Computed values

[DFT (PBEsol)] In₂Pd₄La (space group I4/mmm, no. 139): volume per atom = 19 Å³ per atom
[r2SCAN+rVV10+SOC] W₃Ta₃S₆SbTe₅ (space group Cm, no. 8), middle dopant pair: density of states within about 0.4 eV of the Fermi energy = 0.315 states/eV per atom
[DFT (r2SCAN)] AgBF₅ (space group P4/n, no. 85), O-for-F substitution (OF) (2-fold site), dopant: O, 5%: density of states within about 0.4 eV of the Fermi energy = 0.266 states/eV per atom
[DFT (r2SCAN)] MnFe6Ga6 (space group Immm), neutral Ga vacancy (6-fold site), 26-atom cell: density of states within about 0.4 eV of the Fermi energy = 0.424 states/eV per atom, spin polarization near EF = -24.18 %, net magnetic moment of the simulation cell (spin only) = 31.52 Bohr magnetons, largest local magnetic moment (spin contribution) = 3.650 Bohr magnetons
[DFT (PBEsol)] WNbSi₂C₄ (space group P3m1, no. 156): density of states within about 0.2 eV of the Fermi energy = 0.352 states/eV per atom, polycrystalline shear modulus in the Voigt-Reuss-Hill approximation = 54.17 GPa, E_VRH = 150.3 GPa, C11 = 366.1 GPa, C12 = 125.1 GPa, C13 = 140.9 GPa
[DFT (PBEsol)] ordered Sr₀.₅Ca₁.₅Ge (space group Pmc2₁, no. 26), (110) surface plane, 12.8 Å thick layer: surface energy = 0.8 J m-2
[hybrid DFT (HSE06)] In₆Ti₅ (space group C2/m, no. 12), vanadium-for-Ti substitution (site 2 of 3), 1 out of 15 (remark: doubtful): net magnetic moment of the simulation cell (spin only) = 2.276 Bohr magnetons
[DD-r2SCANH+SOC] paraguanajuatite (Bi₂Se₃), Sc-for-Bi substitution (ScBi), dopant: Sc, 25%: calculated maximum gap around the Fermi energy = 0.480 eV, calculated E_gap (HOMO-LUMO) = 0.480 eV [experimental value: undoped Bi2Se3 (R-3m): band gap 0.3 eV (298 K)]
[r2SCAN+SOC] AgAl3 (space group P4/nmm), (101) surface, 11.3 Å film (remark: doubtful): density of states within about 0.2 eV of the Fermi energy = 0.354 states/eV per atom
[SOGGA] BaSi₆ (space group Cmcm, no. 63): density of states within about 0.4 eV of the Fermi energy = 0.348 states/eV per atom
[r2SCAN-L] Al₂Pd₅La (space group I4/mmm, no. 139): density of states within about 0.4 eV of the Fermi energy = 0.299 states/eV per atom
[vdW-DF-cx] AgNbHf, (100)-oriented slab, ca. 8 Å thick, outermost silver exchanged for lithium: density of states within about 0.2 eV of the Fermi energy = 0.835 states/eV per atom
[MS1] SnCoRh₂ (space group I4/mmm, no. 139), (100) surface plane, 8.0 Å thick layer (remark: doubtful: it includes the strain energy of another functional's geometry): surface energy = 1.9 J m-2
[optB88-vdW] PtTe (space group R-3m, no. 166), Re-for-Pt substitution (RePt), 1 out of 14: density of states within about 0.4 eV of the Fermi energy = 0.488 states/eV per atom
[DFT (r2SCAN)] Pd₄Ca₂Ge₃Si (space group P-4m2, no. 115), neutral Ge-on-Ca antisite (GeCa), supercell size: 30 atoms, reference: pure elements: defect formation energy = 3.6 eV
[DFT (r2SCAN)] PtPdGe (space group I-4m2, no. 119), (100) surface plane, 6.0 Å thick layer (remark: doubtful: the k-mesh, or the interpolation on it, may be too coarse): work function φ = 4.7 eV
[DFT (PBEsol)] AlTaTi (space group P6₃/mmc, no. 194), (10-10) surface plane, 7.9 Å thick layer: density of states within about 0.2 eV of the Fermi energy = 0.939 states/eV per atom
[MS0] In₂Te (space group Cmcm, no. 63): calculated VBM–CBM gap = 0.0 eV
[DFT (PBEsol)] Sr2Y2Cu2SeSTe4 (space group Amm2): volume per atom = 26 Å³ per atom
[hybrid DFT (HSE06)] WTaGe (space group P31m, no. 157), Hf-for-Ta substitution (HfTa), 1 out of 9: density of states within about 0.4 eV of the Fermi energy = 0.322 states/eV per atom
[MACE-MPA-0 (machine-learned potential)] Rh₅Co₃Cr (space group Imm2, no. 44): speed of sound (shear waves, polycrystal) = 3.419 km/s, elastic-constant Debye temperature TD = 481.7 K
[hybrid DFT (HSE06)] LuNi4Cd (space group F-43m), neutral He interstitial, 24-atom cell, from the pure elements (remark: doubtful: it includes the strain energy of another functional's geometry): defect formation energy = 3.7 eV
[HISS] Pt₃FeV₂ (space group Cmmm, no. 65), (010) surface plane, 5.7 Å thick layer (remark: not the ground state): magnetization M = 1.6 Bohr magnetons per atom
[rev-vdW-DF2] Sr₄CaCdPNBi₂ (space group P4mm, no. 99) (remark: doubtful: it includes the strain energy of another functional's geometry): enthalpy of formation = -0.9 eV per atom